Mg2Ga2PN [Imma] by DFT (r2SCAN) (remark: doubtful: the cell and its end members may not have kept one structure) => energy of mixing from MgGaN and MgGaP in the P4/nmm structure 122.2 meV/atom